* a-InGaZnO4 at a low density of 5.53 g/cm³, In atom (neighbours O at 2.08, 2.09, 2.12, 2.14 and 2.19 Å; nearest metal Zn at 3.08 Å; 6.31 Å from the defect) at an O vacancy (charge +1; the missing O was bonded to 1 Ga and 2 Zn; nearest metals Ga at 1.8 Å, Zn at 1.9 Å, Zn at 2.2 Å, Zn at 3.2 Å and Zn at 3.5 Å): HSE06 on r2SCAN geometries (remark: a learned potential made the glass; this form is never the stable one in HSE06) net s spin on the atom (in its PAW sphere) 0.003 electrons, net p spin on the atom (in its PAW sphere) 0.003 electrons, net d spin on the atom (in its PAW sphere) 0.001 electrons
* diamond (carbon), Ba_C, neutral charge state, defect density 1×10²⁰ cm⁻³: HSE06 (partly with r2SCAN force constants) + T-matrix and Boltzmann transport (remark: the same calculation in r2SCAN missed its lab check; from a small supercell, whose images affect the defect strongly) mean phonon-defect scattering rate (4 THz) 18 ns⁻¹, mean phonon-defect scattering rate (6 THz) 500 ns⁻¹, mean phonon-defect scattering rate (8 THz) 330 ns⁻¹, mean phonon-defect scattering rate (12 THz) 73 ns⁻¹, mean phonon-defect scattering rate (16 THz) 140 ns⁻¹, mean phonon-defect scattering rate (24 THz) 180 ns⁻¹
* exchange equilibrium [Hf(OH)6]^2- + HF <=> [HfF(OH)5]^2- + H2O in aqueous medium: r2SCAN-D4/SMD//B3LYP-D4 with no outer waters (remark: not checked against measurements, and ωB97M-V/SMD's mean absolute error on binding constants is 8.1 log units) log10 of the equilibrium constant at 25 °C 14.2
* amorphous 2:1:2 indium-gallium-zinc oxide, In atom (bonded to 6 O; 2.80 Å from the defect) at interstitial H (charge -1; as a hydroxyl; nearest metals Zn at 2.4 Å, Ga at 2.5 Å, Ga at 2.6 Å, In at 2.8 Å and Ga at 2.8 Å): HSE06 on r2SCAN geometries (remark: such values missed their lab check, which had only other elements; a learned potential made the glass; the structure isn't a minimum in HSE06; it may ionize in a larger cell; metals trap two of the electrons, and in HSE06 such forms are almost never as stable as charge +1; includes a lasting rearrangement of the glass) quadrupole coupling C_Q of ¹¹⁵In 195 MHz
* Sr3Hf2O7 [Cmc21]: HSE06 on r2SCAN+rVV10 geometries computed band gap 5.87 eV
* Ru(C6H6)(chd) adsorbed on Ru(0001) precovered with 7.5 NH per nm², 1.59 nm² cell, chd: 1,3-cyclohexadiene: rev-vdW-DF2 (remark: this method missed its lab check on clean surfaces; it binds differently on the clean surface) change in adsorption energy from the clean surface (positive if weaker) 0.92 eV
* gas-phase reaction SiH3(NiPr2) → SiH2(NiPr2) + H: a collision-limit estimate on CCSD(T)//PBE0-D3(BJ) (remark: not checked against measurements) log10 of an upper bound on the high-pressure rate constant in s⁻¹ (200 °C) -24.4, log10 of an upper bound on the high-pressure rate constant in s⁻¹ (300 °C) -17.2, log10 of an upper bound on the high-pressure rate constant in s⁻¹ (400 °C) -12.1
* α-cristobalite SiO2(101) with 4.9 F per nm², ligand transfer F* + BCl3 → Cl* + BFCl2, which hands Cl to a top Si atom (originally bonded to 3 O and 1 F), 1.63 nm² cell: HSE06-D3(BJ)//r2SCAN+rVV10 (remark: not checked against measurements) adsorption energy before reaction (negative if bound) -0.36 eV, reaction energy (from the separated reactants to the separated products) -0.12 eV, reaction energy (from the separated reactants to the adsorbed products, before desorption) -0.45 eV, desorption energy of the gaseous product 0.32 eV
* gas-phase ion-pair dissociation e⁻ + BCl2(OH2) → BCl(OH2)⁺ + Cl⁻ + e⁻: ωB97M-V//ωB97X-D3(BJ) (remark: not checked against measurements) thermochemical threshold energy at 0 K 7.41 eV
* TiSi (titanium monosilicide) [Pnma], off-center O_Si: PBEsol + defect scattering theory (remark: not checked against measurements; only the initial slope, as a whole at.% may add far less) residual resistivity in the dilute limit (averaged over directions) 33.8 μΩ cm per at.%
* bixbyite yttrium(III) oxide, H_i-Al_Y pair, energetically preferred configuration in each charge state: DFT-HSE06 (remark: not checked against measurements) transition level above valence band (+2/+1) 0.65 eV, pressure coefficient of the transition level's height above the valence band (+2/+1) -18 meV/GPa, pressure coefficient of the transition level's depth below the conduction band (+2/+1) 47 meV/GPa
* the reaction CH3CCH* → CH3C* + CH* on Si-terminated C54-TiSi2(111): r2SCAN+rVV10//rev-vdW-DF2 (remark: the same calculation in rev-vdW-DF2 missed its lab check) activation barrier from the adsorbed reactant 1.37 eV, energy of the transition state relative to the gas-phase reactant -1.11 eV
* zincblende aluminium arsenide, Si_i: DD-RSH-CAM (remark: a lower state may be missing; a charge may not be stable; this method missed its lab check) transition level above valence band (-1/-2) 2.12 eV, transition level below conduction band (-1/-2) 0.11 eV
* the reaction Al(CH3)* → Al* + CH3* on Mo(110): RPBE//rev-vdW-DF2 (remark: this method puts whole depositions too far uphill) reaction energy (each species adsorbed separately) 0.33 eV
* (0001) surface of β-Si3N4 with NH2 and NH coverages of 6.0 and 6.0 nm⁻², surface N atom (bonded to Si, and to W of the adsorbate; accepting an H bond from N; 0.1 Å below the adsorbate-free surface's top heavy atom) beside the adsorbed product of the step N-H* + WF6 → N-WF5* + HF, coverage 0.67 × 10¹⁴ cm⁻²: HSE06 ΔSCF on r2SCAN+rVV10 geometries (remark: its lab check passed, but had no case like this; the product may have lower forms) core-level N 1s binding energy (from the vacuum level of the adsorbate-free surface, calibrated to one measured line) 400.54 eV, core-level N 1s binding-energy shift (relative to the substrate's own line) 0.11 eV
* amorphous TiO2 surface with an OH density of 4.1 nm⁻², reaction [C5H6N]* + Ru(tmm)(CO)3 → [C5H6N]Ru(tmm)(CO)2* + CO (Ru(tmm)(CO)3 = tricarbonyl(trimethylenemethane)ruthenium) at a full inhibitor layer of pyridine (bound by pyridine + H* → C5H6N*; 1.4 per nm²), in-plane cell area 1.46 nm², pressure of the gas 10 Pa: transition-state theory on rev-vdW-DF2//r2SCAN+rVV10 (remark: not checked against measurements; a product has no bond to the surface, and might desorb; from a constrained structure, not a true saddle; one patch of a glass that a learned potential made; other bonds change too; the reference layer relaxed to a lower form; with estimated vibrations) log10 of the net rate per site in s⁻¹, ignoring competing reactions (150 °C) -23.4, log10 of the net rate per site in s⁻¹, ignoring competing reactions (250 °C) -19.0, log10 of the net rate per site in s⁻¹, ignoring competing reactions (350 °C) -16.0
* monoclinic gallia, S_i, at the global minimum of its migration energy profile: DFT-PBEsol (remark: a rival form or path lies close; not checked against measurements) lowest principal value of the elastic dipole (positive if it expands the crystal) (charge +2, Fermi level at the valence band top) 16.6 eV, middle principal value of the elastic dipole (positive if it expands the crystal) (charge +2, Fermi level at the valence band top) 23.1 eV, highest principal value of the elastic dipole (positive if it expands the crystal) (charge +2, Fermi level at the valence band top) 25.8 eV
* neutral Mg atom interacting with a neutral Cl atom in vacuum, collision: head-on, energy: CM frame, electronic state: lowest found: scalar-relativistic r2SCAN (remark: not checked against measurements) distance of closest approach (at 1000 eV) 0.3993 Å, distance of closest approach (at 3000 eV) 0.2416 Å
* gas-phase reaction ZrF2(OH)2 → ZrF(OH)2 + F: PBE0-D3(BJ) Zr-F distance to the leaving ligand in the reactant 1.909 Å, total Wiberg-Mayer bond order to the leaving ligand 0.80, relaxed force constant of the bond that breaks 377 N/m, Bader charge on the leaving ligand in the reactant -0.72 e, electronic dissociation energy to unrelaxed fragments 662 kJ/mol
* gas-phase ion-pair formation e⁻ + CuCp(CNMe) → Cu(CNMe)⁺ + Cp⁻ + e⁻, CNMe: methyl isocyanide: ωB97M-V//ωB97X-D3(BJ) (remark: not checked against measurements) thermochemical threshold energy at 0 K 7.29 eV
* gaseous P(tBu), name: (tert-butyl)phosphorus: ωB97X-D3(BJ) Hirshfeld charge on the P atom 0.02 e, Hirshfeld charge on the tert-butyl ligand -0.02 e, Hirshfeld spin population on the P atom 1.78, Hirshfeld spin population on the tert-butyl ligand 0.22
* amorphous 1:3:2 indium-gallium-zinc oxide, O atom (of a hydroxyl; neighbours Ga at 2.05 Å (which has 5 O), In at 2.28 Å (5 O), In at 2.34 Å (6 O); H at 0.991 Å; 0.99 Å from the defect) at interstitial H (charge +1; as a hydroxyl; nearest metals Ga at 2.4 Å, Zn at 2.6 Å, In at 2.6 Å, Ga at 2.7 Å and Zn at 2.9 Å): LAK with a full core hole on r2SCAN geometries (remark: such values missed their lab check; a learned potential made the glass) shift of the onset of the O K-edge absorption (relative to the same atom without the defect) 1.72 eV, shift of the centroid of the O K-edge absorption (relative to the same atom without the defect) 0.78 eV
* NiSi (nickel monosilicide) [Pnma], Si_Ni–V_Ni defect complex: RPBE (remark: the same calculation in r2SCAN missed its lab check on diffusion in compounds; a lower path may exist) migration barrier (along a) 2.10 eV, activation energy of diffusion, formation plus migration (along a, stoichiometric crystal at 300 °C) 5.26 eV, migration barrier counted from the lowest metastable state on its path (along a) 2.00 eV, migration barrier (along b) 1.82 eV, activation energy of diffusion, formation plus migration (along b, stoichiometric crystal at 300 °C) 4.98 eV, migration barrier counted from the lowest metastable state on its path (along b) 1.72 eV
* O vacancy near the interface in HfO2/SiO2/Si(001), 0.3 Å into the Si from interface 1, the upper (001) face of Si against SiO2, total charge 0, reaction: Si-Si + NH3 → Si-NH2 + H-Si: r2SCAN + harmonic transition-state theory (remark: one path at one site in one model; only H's modes are counted; no tunnelling; not checked against measurements) kinetic isotope effect on the forward rate, hydrogen over deuterium (at 125 °C) 5.3, kinetic isotope effect on the forward rate, hydrogen over deuterium (at 400 °C) 2.7, kinetic isotope effect on the reverse rate, hydrogen over deuterium (at 125 °C) 1.9, kinetic isotope effect on the reverse rate, hydrogen over deuterium (at 400 °C) 1.6
* aqueous [Mg(C2H4O7P2)(H2O)4]²⁻, octahedral, singlet, ligand bound by 2 phosphoryl O, protonated at alcohol O; ligand, in any protonation state: 1-hydroxyethane-1,1-diphosphonate: ωB97M-V/SMD//B3LYP-D4 with 12 explicit outer waters total intrinsic atomic orbital charge on the outer waters -0.51 e
* clean Si(001)-2×1, with one Sb atom just under the site, reaction GeH4(g) → GeH3* + H* (dissociative adsorption) at the two atoms of one dimer (bare Si and bare Si), 2.36 nm² cell: RPBE//r2SCAN+rVV10 (remark: r2SCAN+rVV10 missed its lab check on barriers; a barrierless path may exist) activation barrier (from the adsorbed state) 0.41 eV, transition-state energy (relative to the separated reactants) 0.39 eV, reverse barrier 2.00 eV
* crystalline InGaZnO4 (R3m) at a substitutional Sn doping level of 1.4×10²¹/cm³ (Zn-site fraction 11.1%), Ga and Zn on separate crystal planes, periodically arranged neutral dopants, cell fixed to the undoped r2SCAN one, spin-orbit interaction omitted: LAK on r2SCAN geometries (remark: not checked against measurements; its carriers just fill a band of the ordered array, and might be free in a random alloy) shift of the valence band edge on doping (aligned at the host's cores) -0.159 eV, spectral weight kept by the valence band edge 86 %, share of the valence band edge on Sn 0.2 %, shift of the conduction band edge on doping (aligned at the host's cores) -0.314 eV, spectral weight kept by the conduction band edge 90 %, share of the conduction band edge on Sn 8.7 %
* an O vacancy near the interface of orthorhombic Hf0.5Zr0.5O2(100) on amorphous SiO2, 0.3 Å into the orthorhombic Hf0.5Zr0.5O2 from interface 2, at a site bonded to 1 Hf + 1 Si + 1 Zr: TASK (remark: one site in one model; a metastable level in HSE06; the defect moves or rebonds away from this site; the same calculation in HSE06 missed its lab check) transition level above valence band of orthorhombic Hf0.5Zr0.5O2 (+2/+1) 4.17 eV, transition level above valence band of orthorhombic Hf0.5Zr0.5O2 (+1/0) 2.70 eV
* clean W(110) surface, reaction HfCp(NMe2)3 → C11H22HfN3* + H* (by C-H scission; HfCp(NMe2)3 = (cyclopentadienyl)tris(dimethylamido)hafnium) at a full inhibitor layer of butyl(dimethylamino)dimethylsilane (bound by SiMe2(nBu)(NMe2) → SiC8H20N* + ½ H2; 2.0 per nm²), surface cell area 1.48 nm²: r2SCAN+rVV10 reacting C-H distance at the transition state 1.83 Å, reacting H-W distance at the transition state 1.98 Å, reacting C-W distance at the transition state 3.61 Å
* gas-phase reaction SiH3(OCH2CF3) → SiH3 + OCH2CF3: a collision-limit estimate on CCSD(T)//PBE0-D3(BJ) (remark: not checked against measurements) log10 of an upper bound on the high-pressure rate constant in s⁻¹ (200 °C) -32.9, log10 of an upper bound on the high-pressure rate constant in s⁻¹ (300 °C) -23.9, log10 of an upper bound on the high-pressure rate constant in s⁻¹ (400 °C) -17.5
* aqueous ligand substitution [TaF(OH)4(H2O)] + HF → [TaF2(OH)3(H2O)] + H2O: PBE0-D3(BJ)/SMD//B3LYP-D4 with no outer waters (remark: not checked against measurements, and ωB97M-V/SMD's mean absolute error on binding constants is 8.1 log units) log10 of the equilibrium constant at 25 °C 8.5
* amorphous form of In2O3, O atom (bonded to 3 In; 3.96 Å from the defect) at interstitial H (charge -1; as a hydroxyl; nearest metals In at 2.3 Å, In at 2.6 Å, In at 2.7 Å, In at 2.8 Å and In at 3.0 Å): LAK on r2SCAN geometries (remark: such values missed their lab check; a learned potential made the glass; it may ionize in a larger cell; metals trap two of the electrons, and in HSE06 such forms are almost never as stable as charge +1; includes a lasting rearrangement of the glass) quadrupole coupling C_Q of ¹⁷O -2.95 MHz